Calculated properties

1. an N vacancy near the interface of amorphous Al2O3 on amorphous Si3N4, 4.1 Å into the amorphous Si3N4 from interface 2, at a site bonded to 2 Si, Fermi level at the VBM of amorphous Si3N4, against N2 molecules: HSE06 (remark: one site in one model; its rebonding leaves an atom further out short of a bond; not checked against measurements) defect formation energy in charge state +2 -0.36 eV
2. reaction Ni(tmeda)(CH3)Cl* + H* → Ni(tmeda)Cl* + CH4* on Ni(111), tmeda: tetramethylethylenediamine: r2SCAN+rVV10//rev-vdW-DF2 (remark: this method puts whole depositions too far uphill) reaction energy E_rxn, non-interacting separate adsorbates -0.72 eV
3. H2O on Rh(100): r2SCAN+rVV10//rev-vdW-DF2 (remark: the same calculation in rev-vdW-DF2 missed its lab check) adsorption energy E_ads (negative = bound) -0.65 eV
4. monoclinic HfO2, complex of niobium substituting for hafnium and strontium substituting for hafnium, charge -2, spin 1/2, about C1 symmetry, nucleus: Hf with 7 O at 2.07 to 2.26 Å, 3.43 Å from the atom with the most spin: DD-PBE0 on HSE06 geometries (remark: hardly checked against measurements for such a metal; the isotropic part lacks core polarization) isotropic hyperfine coupling constant of ¹⁷⁷Hf 5.65 MHz, ¹⁷⁷Hf anisotropic hyperfine parameter b (A∥ = a + 2b) 0.18 MHz
5. cubic AuAl2 [Fm-3m], molybdenum diffusing by the vacancy mechanism, substitutional on the Al site, paired with V_Al: optB86b-vdW on r2SCAN geometries Mo magnetic moment at the saddle point 1.65 μ_B
6. a Ga vacancy near the interface of SiO2 on the polar faces of Al0.25Ga0.75N, 3.9 Å into the Al0.25Ga0.75N from interface 2, the N face, (000-1), of Al0.25Ga0.75N against SiO2, at a site bonded to 4 N: HSE06 (remark: one site in one model; a metastable level; a broken-symmetry spin state; this method missed its lab check) Franck–Condon (vertical) charge transition level, +1 → 0, above the Al0.25Ga0.75N valence band edge 1.36 eV, energy gained by relaxing the defect in charge state 0 from the geometry of charge state +1 0.45 eV, Franck–Condon (vertical) charge transition level, 0 → +1, above the Al0.25Ga0.75N valence band edge 0.33 eV, energy gained by relaxing the defect in charge state +1 from the geometry of charge state 0 0.59 eV, mass-weighted distortion ΔQ (+1/0) 2.1 amu^½ Å
7. reaction Co(iPr-dad)2* → Co(iPr-dad)* + iPr-dad* on Si-terminated CoSi2(111) precovered with 6.1 H per nm², 1.49 nm² cell, iPr-dad: 1,4-diisopropyl-1,4-diazabutadiene: harmonic transition-state theory on optB88-vdW//rev-vdW-DF2 (remark: the same calculation in rev-vdW-DF2 missed its lab check on clean surfaces' barriers; a structure isn't fully relaxed; may be too fast, as any rise to the separated fragments isn't counted) log10 of the forward rate constant in s⁻¹ at 200 °C 0.5, log10 of the forward rate constant in s⁻¹ at 300 °C 2.5, log10 of the forward rate constant in s⁻¹ at 400 °C 4.0
8. an extra Br atom in amorphous WSi2, mean over cells: r2SCAN on a learned potential's geometries (remark: a learned potential made the glass; too high, as those sites weren't relaxed in DFT) median site energy of the other sites relative to the most stable site 3.07 eV
9. a-HfO2 on monolayer WSe2, O atom (bonded to 1 H at 0.99 Å and 3 Hf at 2.23 to 2.52 Å; bonded to the added H; 6.7 Å into the amorphous HfO2 from the interface) at interstitial H (charge +1; 6.7 Å into the amorphous HfO2 from the interface) in a stack: r2SCAN ΔSCF on HSE06+D3(BJ) geometries (remark: atoms' shifts narrowly missed their lab check; one small model of the interface; includes a wider rearrangement of the stack) core-level shift (CLS) of O 1s from its mean binding energy inside the pristine (defect-free) amorphous HfO2 1.54 eV
10. surface reaction SiH3Cl* → SiH2Cl* + H* on silicon-terminated tetragonal WSi2(112) precovered with 4.0 N(CH3)2/nm², surface cell area 1.24 nm²: optB88-vdW//rev-vdW-DF2 (remark: the same calculation in rev-vdW-DF2 missed its lab check on clean surfaces' barriers; the clean surface's value is doubtful; it binds differently on the clean surface) coverage-induced shift of the transition-state energy from its clean-surface value, both relative to the gas phase 0.39 eV
11. amorphous Si2N2O surface with 1.7 NH2/nm², 3.4 OH/nm² and 3.4 NH/nm², etch step (*N)(*O)2Si(NH2) + HCl(g) → (*N)(*O)SiCl(NH2) + *OH (HCl breaking the Si-O back bond), at the silicon atom that originally has 1.63 and 1.64 Å Si-O bonds and 1.71 and 1.72 Å Si-N bonds, losing the 1.63 Å bond, 1.18 nm² per cell: rev-vdW-DF2//r2SCAN+rVV10 (remark: r2SCAN+rVV10 missed its lab check on barriers; a higher saddle may lie on the way; its edge-sharing tetrahedra may be unusually reactive; one patch of a glass that a learned potential made; one site of one small amorphous model; the saddle covers only a later part of the step; the surface is metastable, as it has a lower form) transition-state energy relative to the separated reactants 0.40 eV
12. m-Hf0.5Zr0.5O2 (110) slab in vacuum (P21/c, 8 cation layers), Hf/Zr in alternate layers, double-sided adsorption, 1 HCl per side, cell area 38 Å²: PBEsol on r2SCAN+rVV10 geometries (remark: not checked against measurements) surface energy (mean of both faces, relative to the crystal and free HCl at 0 K) 0.5 J m-2, E_rel w.r.t. monoclinic P21/c bulk and HCl(g) at 0 K 160.4 meV per cation, relative energy of the parent bulk polymorph, referenced to bulk monoclinic P21/c 0.1 meV per cation, integral adsorption energy per HCl, starting from the uncovered film (negative for exothermic uptake) -2.176 eV
13. cubic BN (F-43m) with a 6.25% Se fraction on the N sublattice (5.3×10²¹ cm⁻³), periodic dopants in charge state q = 0, undoped lattice parameters from r2SCAN: r2SCAN (remark: not checked against measurements) (EF − E_CBM)_SOC − (EF − E_CBM)_noSOC for the rigid-band pristine host with the same number of electrons 0.000 eV
14. pristine anatase TiO2(101), ordered monolayer of the thiol C11H25NS (R-SH → RS* + H*, R = 11-aminoundecyl, H* on a surface anion), grafting density 2.58 molecules/nm², 1 per simulation cell: r2SCAN+rVV10 on rev-vdW-DF2 geometries (remark: not checked against measurements; protons moved, so the layer isn't quite the equation's product) reaction energy per molecule relative to the uncoated surface and gas-phase molecules (negative = favorable) -1.83 eV
15. reaction Hf(CpH)(NH2)Cl* → Hf(NH2)Cl* + CpH* on Hf/N-terminated HfN(100): harmonic transition-state theory on optB88-vdW//rev-vdW-DF2 (remark: the same calculation in rev-vdW-DF2 missed its lab check on barriers; the barrier may be too low, as DFT didn't follow the whole path) log10 of the forward rate constant in s⁻¹ at 200 °C -2.2, log10 of the forward rate constant in s⁻¹ at 300 °C 0.6, log10 of the forward rate constant in s⁻¹ at 400 °C 2.6, common logarithm of the rate constant of the back reaction in s⁻¹ per site, at 300 °C and unit coverages 3.6
16. a Ge vacancy near the interface of Al2O3 on Ge(001), 3.3 Å into the Ge from interface 1, the upper (001) face of Ge against Al2O3, at a site bonded to 4 Ge: HISS (remark: one site in one model; one charge is only metastable; not converged with the cell's size; the same calculation in HSE06 missed its lab check) -3/-4 trap level above the germanium valence band edge 1.24 eV
17. Si0.5Ge0.5(100) with an Si-OH and an Ge-H end to every dimer, on alternate sides of the row, etch step (*GeH)(*Si)2Si(OH) + HCl(g) → (*GeH)(*Si)SiCl(OH) + *SiH (HCl breaking the Si-Si back bond), site Si initially bonded to O (1.66 Å), Si (2.35 Å), Si (2.37 Å) and Ge (2.47 Å), 1.22 nm² cell: r2SCAN+rVV10 (remark: one random arrangement of the alloy) interatomic Si-Cl distance in the activated complex (bond made by the reaction) 2.79 Å, interatomic Si-H distance in the activated complex (bond made by the reaction) 1.73 Å, chlorine-hydrogen distance in the transition-state geometry, for the bond that breaks 1.78 Å, Si···Si separation in the transition state, a bond that is broken 2.70 Å, ν_imag of the transition state (lower bound) 517 cm-1
18. an extra Mo atom in amorphous TiO2, mean over cells' lowest sites: HSE06 on r2SCAN geometries (remark: not checked against measurements; a learned potential made the glass; charge or spin leaves the guest in some cells) charge-state transition level (+5/+3) referenced to the VBM 3.01 eV
19. aqueous Si-F bond hydrolysis in the halogen-etched Si model cluster Si(SiH3)3-F, 1 further explicit water, in pure water, an alternative to the lowest path found, associative path: DLPNO-CCSD(T)/CBS//B3LYP-D4 plus ωB97M-V/SMD solvation (remark: this method missed its lab check) activation free energy at 25 °C (largest rise from the reactants or any earlier minimum) 126.8 kJ mol⁻¹
20. polar orthorhombic (Pca21) HfO2 with Al on 3.12% of the cation sites and P on 3.12% of the cation sites, stress-free, one quasi-random Hf30AlPO64 cell, uniform polarization reversal with oxygen crossing the cation planes, through Pbcm: r2SCAN+rVV10 (remark: a more distorted form of the stress-free polar phase is lower) anion switching displacement relative to the cations (mean) 0.775 Å, path-averaged dynamical charge of the anion -2.06 e
21. the aqueous cleavage of the Si-N bond of Si(OSiH3)2(NH2)-NHSiH3 (a cluster model of silicon oxynitride) by F⁻ with NH4⁺, 3 further explicit waters, etchant at 1 mol/L, its parts already together, associative path: ωB97M-V/C-PCM//B3LYP-D4 (remark: this method missed its lab check; ωB97M-V's Si-N barriers are far below those from measured etch rates) activation free energy at 25 °C (largest rise from the reactants or any earlier minimum) 40.6 kJ mol⁻¹, decadic logarithm of the Eyring–Polanyi rate per bond in s⁻¹ at 25 °C with the pre-formed etchant complex at 1 mol dm⁻³ 5.7
22. non-crystalline In–Ga–Zn oxide with [In]:[Ga]:[Zn] = 1:4:1, 12 In atoms, pristine structure from quench run 6: r2SCAN with semicore states (remark: such values missed their lab check, which had only other elements; a learned potential made the glass) average absolute nuclear quadrupole coupling constant C_Q of ¹¹⁵In across all sites 200 MHz, magnitude of the ¹¹⁵In quadrupole coupling constant C_Q averaged over the 6 atoms with 5 O nearest neighbors 210 MHz, magnitude of the ¹¹⁵In quadrupole coupling constant C_Q averaged over the 4 atoms with 6 O nearest neighbors 183 MHz
23. an O vacancy with added 2 F near the interface of amorphous SiO2 on amorphous InGaZnO4, 0.3 Å into the amorphous SiO2 from interface 1: HSE06 (remark: one site in one model; its depth differs with its charge; not checked against measurements) Eb relative to 2 free F atoms (positive if bound), at fixed charge q = 0 9.60 eV
24. m-ZrO2, complex of aluminum substituting for zirconium and carbon substituting for oxygen, lowest-energy configuration for each charge state: r2SCAN (remark: not checked against measurements) charge-state transition level (+2/+1) referenced to the VBM 2.54 eV, pressure coefficient of ε(+2/+1) − EV -7 meV/GPa, d[EC − ε(+2/+1)]/dP 8 meV/GPa